Simulation summary

## adsorbed Al(C₂H₅)₃Cl on Al-terminated Al₃Ti(110)
RPBE//rev-vdW-DF2 results
remark: the same calculation in rev-vdW-DF2 missed its lab check
formation energy (against Al(s), CH4(g), HCl(g) and H2(g)): 3.78 eV